Computed values

formula & space group & system & functional & lowest optical-branch frequency at the BZ center (negative for an imaginary mode) [cm⁻¹] \\
\hline
Ca3AlO & Pm-3m & -1% [110] uniaxial strain & MACE-MPA-0 (machine-learned potential) & 121.9 \\
Sc2TaNbO8 & P2 & - & HSE06 hybrid DFT & 130.3 \\